Computed values

Calculations on chalcopyrite ZnGeAs₂ (+1% axial strain in the [001] direction) with PBE+D3(BJ) yield an energy relative to the unstrained cell of 0.458 meV/atom and a uniaxial stress, positive in tension of 0.704 GPa.
Calculations on a two-dimensional crystal of Cl1 Ge2 N1 (biaxially strained in plane by -1%) with CHGNet 0.3.0 (machine-learned potential) (remark: doubtful: it relaxed to a cell whose proportions differ from the given one's by over 8%) yield an energy relative to the unstrained cell of 0.449 meV/atom and a mean in-plane stress, positive in tension of -0.255 N/m.
Calculations on 4H-SiC in P63mc (+0.5% uniaxial strain along [0001]) with r2SCAN yield an energy relative to the unstrained cell of 0.439 meV/atom and a uniaxial stress, positive in tension of 2.824 GPa.
Calculations on Ga1 Li1 S2 in P2₁ (uniaxial [100] strain of +3.6%, laterally clamped) with PBEsol (remark: doubtful) yield an energy relative to the unstrained cell of 5.135 meV/atom.
Calculations on HgZn2SeTe2 in P3m1 (+1.5% biaxial strain in the (10-10) plane) with PBEsol yield an energy relative to the unstrained cell of 3.080 meV/atom and a mean in-plane stress, positive in tension of 1.154 GPa.
With AM05, we obtain for Cs1 H2 O4 P1 in P2₁/m (uniaxial [001] strain of -4.5%, laterally clamped) an energy relative to the unstrained cell of 3.860 meV/atom and a uniaxial stress, positive in tension of -2.109 GPa.
With GFN1-xTB (tight binding), we obtain for SnSiGe2 in R3m (-1% biaxial strain in the (10-10) plane) an energy relative to the unstrained cell of 1.829 meV/atom and a mean in-plane stress, positive in tension of -1.170 GPa.
With MACE-MPA-0+D3(BJ) (machine-learned potential), we obtain for GaAlAs2 in Cm (+0.8% uniaxial strain along [100]) an energy relative to the unstrained cell of 0.529 meV/atom and a uniaxial stress, positive in tension of 0.930 GPa.
With SevenNet-0 (machine-learned potential), we obtain for Hf1 N3 Ti2 in I4/mmm (-1.2% (100) biaxial strain) an energy relative to the unstrained cell of 4.110 meV/atom and a mean in-plane stress, positive in tension of -5.325 GPa.
Calculations on Li1 N1 Ru1 in P6₃mc (+0.8% (0001) biaxial strain) with TPSS yield an energy relative to the unstrained cell of 2.090 meV/atom and a mean in-plane stress, positive in tension of 3.316 GPa.
With r2SCAN, we obtain for ordered Ga₀.₅Al₀.₅As₀.₅Sb₀.₅ in P3m1 (+1% axial strain in the [1-100] direction) an energy relative to the unstrained cell of 0.814 meV/atom and a uniaxial stress, positive in tension of 0.973 GPa.
Calculations on ordered Cd₀.₅Zn₀.₅S in P-4m2 (uniaxial [100] strain of -4.5%, laterally clamped) with Stillinger-Weber (force field) yield an energy relative to the unstrained cell of 18.41 meV/atom and a uniaxial stress, positive in tension of -5.743 GPa.
Calculations on alpha-Si₃N₄ in P31c (-0.8% (10-10) biaxial strain) with MACE-MPA-0 (machine-learned potential) yield an energy relative to the unstrained cell of 2.032 meV/atom and a mean in-plane stress, positive in tension of -3.840 GPa.
With LDA, we obtain for F1 P1 Sb1 Tl1 in R3m (-0.75% axial strain in the [1-100] direction) (remark: doubtful: it relaxed to a cell whose proportions differ from the given one's by over 8%) an energy relative to the unstrained cell of 0.154 meV/atom and a uniaxial stress, positive in tension of -0.312 GPa.
With PBE, we obtain for monoclinic TiO in C2/m (-1% biaxial strain in the (001) plane) an energy relative to the unstrained cell of 2.827 meV/atom and a mean in-plane stress, positive in tension of -4.221 GPa.
With r2SCAN, we obtain for LiH in Fm-3m (-3% uniaxial strain along [110]) an energy relative to the unstrained cell of 2.344 meV/atom and a uniaxial stress, positive in tension of -3.209 GPa.